First-principles data

Compound & Space group & System & Method & Remark & Electron affinity [eV] \\
\hline
GeSb2Te4 & R3m & sheet, 2 layers & DFT (r2SCAN) & doubtful & 5.14 \\